First-principles data

[r²SCAN on HSE06 geometries] diamond cubic elemental silicon, substitutional germanium dopant adjacent to the cobalt interstitial, charge +1, spin 1, about C2v symmetry, nucleus: Si with 4 Si at 2.35 to 2.36 Å, 4.52 Å from the atom with the most spin, mean of 4 alike (remark: the isotropic part lacks core polarization): ²⁹Si isotropic hyperfine coupling constant = -4.29 MHz, b(²⁹Si) (A∥ = a + 2b) = -0.72 MHz
[B2GP-PLYP-D3(BJ)//ωB97X-D3(BJ)] the gas-phase dissociative ionization e⁻ + AlCl(OH) → Al(OH) + Cl⁺ + 2 e⁻ (remark: not checked against measurements): thermochemical threshold Eth(0 K) = 15.88 eV
[RPBE//rev-vdW-DF2] bond scission of adsorbed CH2NC that gives CHNC* and H* on ruthenium (0001): Ea from the adsorbed reactant = 0.65 eV
[optB88-vdW//rev-vdW-DF2] Zr(CH3) adsorbed on Si-terminated ZrSi2(021) (axes c < a < b) (remark: the same calculation in rev-vdW-DF2 missed its lab check): formation energy referenced to solid Zr and gas-phase CH4 and H2 = -0.30 eV
[rev-vdW-DF2] OH-terminated α-cristobalite SiO2(101) with 4.9 single Si-OH groups per nm², band of the Hf-O stretch of OH bonded to Hf (the lower in wavenumber of 2 such; one mode per cell) at the reacting site after the step Hf-O-H* + SiCl4 → Hf-O-SiCl3* + HCl (earlier: HfCl4 binds at O-H and loses Cl as HCl, then H2O replaces the grafted group's Cl with OH, releasing HCl (three times)), in-plane cell area of 1.6 nm² (remark: not checked against measurements; the product may have lower forms): IR intensity per cell with the field normal to the surface = 0.5 km/mol
[ωB97M-V//r²SCAN+rVV10] 1,3-dimethylimidazol-2-ylidene adsorbed on β-Si3N4(0001) with 6.0 F and 6.0 NH per nm², associative (non-dissociative) adsorption at 0.67 nm⁻² (remark: not checked against measurements): adsorbate binding energy Eb (more negative = stronger binding) = -0.63 eV
[r²SCAN] interstitial H in amorphous In-Ga-Zn oxide (In:Ga:Zn = 2:1:2), mean over samples (remark: a learned potential made the glass; not checked against measurements; the RPA puts such levels lower in energy; some of its traps are shallow in r2SCAN, and may ionise in a larger cell): +1/-1 transition level depth below the conduction band edge, from the global-minimum site of each charge state = -0.94 eV
[PBE0-D3(BJ)//ωB97X-D3(BJ)] the gas-phase dissociative electron attachment e⁻ + NiF(dmap) → NiF⁻ + dmap, dmap: 1-dimethylamino-2-propoxo (remark: not checked against measurements; a ground state's spin is unsure): thermochemical threshold Eth(0 K) = 3.02 eV
[scalar-relativistic Hartree-Fock] single gas-phase pair of neutral Ca and Ba atoms, lowest-lying state found, measured from the free-atom dissociation limit (remark: not checked against measurements): pair potential V(r) at r = 2.2 Å = 5.798 eV, pair potential V(r) at r = 2.4 Å = 3.638 eV, pair potential V(r) at r = 2.6 Å = 2.410 eV, pair potential V(r) at r = 2.8 Å = 1.667 eV, pair potential V(r) at r = 3 Å = 1.204 eV, pair potential V(r) at r = 3.25 Å = 0.671 eV
[PBE0-D3(BJ)] the gas-phase reaction SeH(vinyl) → SeH2 + C2H2 (remark: not checked against measurements): ΔH^‡(298 K), single step = 327.9 kJ mol⁻¹, STS − S_reactants at 298 K and 1 bar, single step = 21 J/(mol K)
[PBEsol ΔSCF on r²SCAN+rVV10 geometries] amorphous Al2O3 with 7.2 OH per nm², surface Al atom (bonded to 5 O, and to F of the adsorbate; 3.5 Å below the adsorbate-free surface's top heavy atom) beside intact adsorbed ClF3, coverage 0.90 per nm² (remark: its lab check passed, but had no case like this; one small patch, and a learned potential made the glass; the surface is metastable, as it has a lower form; at best metastable, as a reacted form is lower): Al 2p3/2 BE shift from the substrate signal = 0.09 eV
[PBE0-D3(BJ) on r²SCAN+rVV10 geometries] OSG (SiCOH) with one methyl group per Si atom (modeled as Si22C22O33H66), reaction Si-CH3 + HF → Si-F + CH4 of one molecule with one Si-CH3 bond, attack at the Si of one SiO2C2 unit, 1.85 Å bond picked for low saddle-point energy, leaving C attached to 3 H and 1 Si at 111°, 111° and 113° to this bond (remark: not checked against measurements; the glass is a bond-switching model): insertion energy of the intact molecule from the gas phase to a site beside the bond in the empty glass = -0.42 eV